Within r²SCAN shifted to the HSE06 gap, KAgP2O6 in P21/c, #14 is found to have a RI at 589 nm (13° from the c axis) of 1.60, a real part of the refractive index for E ∥ b at 589 nm of 1.60 and an index of refraction at 18° to the a-axis for a wavelength of 589 nm of 1.62.